Compound, Case, Method, Remark, Excess stress per surface in the direction of the 7.14 Å cell edge (positive values tensile) [N/m], Excess stress per surface transverse to the 7.14 Å cell edge (positive values tensile) [N/m], Magnitude of the excess shear stress per face along the 7.14 Å cell edge [N/m]
a free-standing (111) film of 5 cation layers cut from polar orthorhombic (Pca21) Hf0.5Zr0.5O2, "polar axis c, Hf and Zr in alternate planes, with 2 × (F⁻ added on the positive face and O replaced by F on the negative face) per 45 Å² cell", r2SCAN+rVV10, not checked against measurements; includes the effect of the field from its faces' net charge; it may have no barrier to the lower form; only metastable, 4.25, 2.64, 1.51